crystal; symmetry; system; functional; remark; result
a-InGaZnO (In:Ga:Zn = 3:1:1); -; "Zn atom (bonded to 4 O; to 5 O without the defect; 2.57 Å from the defect) at an O vacancy holding one H (charge -1; as H on metal; the missing O was bonded to 2 In and 1 Zn; nearest metals In at 1.6 Å, In at 2.1 Å, In at 2.2 Å, Zn at 2.6 Å and Zn at 3.1 Å)"; HSE06 on r2SCAN geometries; "such values missed their lab check; a learned potential made the glass; it may ionize in a larger cell; metals trap two of the electrons, and in HSE06 such forms are almost never as stable as charge +1; the sign means little, as η is near 1"; quadrupole coupling C_Q of ⁶⁷Zn -24.6 MHz
SiH(NMe2)3 adsorbed on β-Si3N4(0001) with 6.0 F and 6.0 NH per nm²; -; coverage 0.67 per nm², intact; HSE06-D3//r2SCAN+rVV10; not checked against measurements; adsorption energy (negative if bound) -0.73 eV
gaseous PCl4; -; name: phosphorus tetrachloride; binary-encounter-Bethe (BEB) theory on Hartree-Fock orbitals with an ωB97M-V threshold; not checked against measurements; "total electron-impact ionization cross section at 10 eV 0.125 Å²; total electron-impact ionization cross section at 12 eV 0.325 Å²; total electron-impact ionization cross section at 15 eV 1.58 Å²; total electron-impact ionization cross section at 20 eV 5.08 Å²; total electron-impact ionization cross section at 30 eV 9.99 Å²; total electron-impact ionization cross section at 50 eV 14.0 Å²"
a-InGaZnO₄ (cooling rate 3 K/ps); -; "Zn atom (neighbours O at 1.91, 1.95 and 1.98 Å; nearest metal In at 2.95 Å; 2.08 Å from the defect) at an O vacancy (charge +1; the missing O was bonded to 1 Ga and 3 Zn; nearest metals Ga at 1.8 Å, Zn at 2.1 Å, Zn at 2.9 Å, Zn at 3.1 Å and Ga at 3.3 Å)"; LAK on r2SCAN geometries; "not checked against measurements; a learned potential made the glass; it may ionize in a larger cell; the isotropic part lacks core polarization; this form is never the stable one in HSE06"; "isotropic ⁶⁷Zn hyperfine coupling 33.3 MHz; principal ⁶⁷Zn hyperfine value (smallest in size) 29.1 MHz; principal ⁶⁷Zn hyperfine value (middle in size) 32.1 MHz; principal ⁶⁷Zn hyperfine value (largest in size) 38.7 MHz"
H/Si(100)-(2×1) at one H per dimer atom; -; PCl3 adsorbed, 1.18 nm² cell; r2SCAN+rVV10; -; shortest distance from the molecule's P to the surface's H 2.78 Å
diffusion of the W vacancy along the coincidence interface of tetragonal WSi2(110) with N-terminated TiN(111); -; matched at 4:9 surface cells, rotated by 0.2°, TiN strained by 1.2% and 0.4%; RPBE; "the same calculation in r2SCAN missed its lab check; an idealized interface"; segregation energy from the same defect in bulk WSi2 (negative if bound) -2.49 eV
amorphous Al2O3 with 7.2 F per nm²; -; reaction aniline → NHPh* + H* (by N-H scission), 1.11 nm² cell; ωB97M-V//r2SCAN+rVV10; "r2SCAN+rVV10 missed its lab check on barriers; one patch of a glass that a learned potential made; the slab has a lower form"; transition-state energy (relative to the separated reactants) -0.19 eV
Cr(CO)6 adsorbed on hydroxylated monoclinic ZrO2(-111), with 4.5 bridging OH per nm²; -; coverage 0.75 per nm², intact; r2SCAN+rVV10; not checked against measurements; adsorption energy (negative if bound) -0.72 eV
single interstitial Li atom in a-LaAlO₃; -; charge +1, Fermi level at mid-gap, mean over cells' lowest sites; DD-PBE0 on r2SCAN geometries; "not checked against measurements; a learned potential made the glass"; solution energy (against a free Li atom) -3.61 eV
TiO₂ (anatase, 12 f.u.) with 4 of the Ti sites occupied by Al and 2 of the O sites vacant; -; lowest arrangement found, stress-free, space group C2/c, the ideal anatase cell's axes a ≤ b, single domain at 0 K and fixed strain; LDA; the same calculation in r2SCAN+rVV10 missed its lab check; "lowest principal static permittivity 13.4; middle principal static permittivity 15.2; highest principal static permittivity 19.0"
cubic NiAl (nickel monoaluminide); Pm-3m; Na diffusion via vacancies, on Al's site, paired with a vacancy of Al, rich limits set by the pure elements or spontaneous vacancies, ignoring other compounds; r²SCAN; "this method missed its lab check; an upper bound; diffusion in real samples may be far faster"; "activation energy of diffusion with equilibrium vacancies (Ni-rich) 2.93 eV; activation energy of diffusion with equilibrium vacancies (Al-rich) 3.99 eV"
diamond-cubic germanium; -; single vacancy neighboring the F interstitial, at the measured lattice, charge -2, spin 1/2, about C1 symmetry, nucleus: Ge with 4 Ge at 2.45 to 2.49 Å, 7.57 Å from the atom with the most spin; PBEsol on HSE06 geometries; "probably depends on the cell's size; sensitive to the k-mesh"; net spin on the atom (in its Voronoi cell) 0.029 electrons
near-interfacial nitrogen vacancy in the Si₃N₄/Si(001) system; -; 0.3 Å into the amorphous Si3N4 from interface 1, at a site bonded to 3 Si; HSE06; "one site in one model; the carrier is trapped on other atoms nearby; the defect moves or rebonds away from this site; not converged with the cell's size; this method missed its lab check"; "transition level above valence band of Si (0/-1) 0.46 eV; transition level below conduction band of Si (0/-1) 0.67 eV; transition level above valence band of amorphous Si3N4 (0/-1) 1.96 eV; transition level below conduction band of amorphous Si3N4 (0/-1) 2.49 eV"
pristine (100) surface of TiN; -; "MoCl5 adsorbed on a full inhibitor layer of benzotriazole (bound by benzotriazole → C6H4N3* + ½ H2; 5.0 per nm²), 1.78 nm² cell"; rev-vdW-DF2//r2SCAN+rVV10; "not checked against measurements; its electronic state is in doubt; the adsorbed precursor is ionized, so this holds only at about one per cell"; molecular adsorption energy (negative if bound) -0.96 eV
HfO₂ in the tetragonal P42/nmc structure with Nb replacing 6.25% of the cations and N replacing 3.12% of the anions; -; stress-free, one quasi-random Hf30Nb2O62N2 cell; r2SCAN+rVV10; -; density 10.284 g/cm³
MoSi2; I4/mmm; free-standing 1.17 nm thick (001) film, 9 atomic layers, both faces Si-terminated and cut 1.29 Å above the next Mo layer, with 9.7 H atoms/nm² adsorbed in an ordered layer on the top face; PBEsol on rescaled r2SCAN geometries; not checked against measurements; adsorption energy per H atom (against ½ H2, negative if bound, without zero-point energy) -0.57 eV
dried amorphous SiO2, with strained, exposed Si and 1.4 free OH per nm²; -; "reaction O-H* + Ru(tmm)(CO)3 → O-Ru(CO)3(tmm·H)* (Ru(tmm)(CO)3 = tricarbonyl(trimethylenemethane)ruthenium) at a full inhibitor layer of aniline (bound by aniline → C6H6N* + H*; 1.4 per nm²), less one molecule per cell,, 1.45 nm² cell, gas at 10 Pa"; transition-state theory on rev-vdW-DF2//r2SCAN+rVV10; "not checked against measurements; one patch of a glass that a learned potential made; the product can fall back, so it assumes a further step that takes 1 s; the slab has a lower form; with estimated vibrations"; "log10 of the net rate per site in s⁻¹, ignoring competing reactions (150 °C) -7.0; log10 of the net rate per site in s⁻¹, ignoring competing reactions (250 °C) -7.3; log10 of the net rate per site in s⁻¹, ignoring competing reactions (350 °C) -8.3"
charge-compensated La/Ti co-doped polar orthorhombic ZrO₂ (Pca2_1) with La on 6.25% and Ti on 3.12% of cation sites and vacancies on 1.56% of O sites; -; stress-free, one quasi-random Zr29La2TiO63 cell, uniform polarization reversal with oxygen crossing the cation planes, through Pbcm; r2SCAN+rVV10; not checked against measurements; "switching barrier 117.7 meV per formula unit; energy of the reversed state relative to the start, with the dopants left in place 5.6 meV per formula unit; spontaneous polarization (half the charge switched along c) 66.3 μC/cm²"
one Ir adatom on free-standing monolayer h-BN with a four-atom hole (one N and its three neighbours) whose 6 rim atoms are replaced by O; -; -; RPBE on r2SCAN+rVV10 geometries; "not checked against measurements; assumes that the spin changes freely"; barrier to pass through the sheet from where it lands 1.09 eV
removal of PH₃ from gaseous CoCl₂(PH₃) to leave CoCl₂; -; -; r2SCAN-D4//ωB97X-D3(BJ); not checked against measurements; bond dissociation energy at 0 K 0.79 eV
isolated neutral Rb–Hf atom pair; -; lowest electronic state found; scalar-relativistic r2SCAN; -; "energy of the next electron configuration found above the lowest (0.9 Å apart) 0.87 eV; energy of the next electron configuration found above the lowest (1 Å apart) 0.36 eV; energy of the next electron configuration found above the lowest (1.1 Å apart) 0.10 eV; energy of the next electron configuration found above the lowest (1.2 Å apart) 0.57 eV; energy of the next electron configuration found above the lowest (1.3 Å apart) 0.06 eV; energy of the next electron configuration found above the lowest (1.4 Å apart) 0.46 eV"
cubic gallium phosphide; -; O interstitial, neutral, 1e20 defects/cm³; r2SCAN + T-matrix and Boltzmann transport; "this method missed its lab check; rough, as an atom is too loosely held to be harmonic"; "lattice thermal conductivity at 300 K (free paths limited by boundaries to 20 nm) 6.69 W/(m K); lattice thermal conductivity at 300 K (free paths limited by boundaries to 100 nm) 15.3 W/(m K); lattice thermal conductivity at 300 K (free paths limited by boundaries to 1000 nm) 31.9 W/(m K)"
4H-silicon carbide; -; Ru replacing Si, on the 2b site with 4 C neighbours at a mean 1.89 Å; DD-RSH-CAM; -; emission width at 300 K (electron capture at charge +1) 0.37 eV
H loss from SiHBr₃* to give SiBr₃* and H* on the Si-terminated (210) facet of TiSi (axis convention b < c < a); -; -; r2SCAN+rVV10//rev-vdW-DF2; not checked against measurements; reaction energy (each species adsorbed separately) -0.35 eV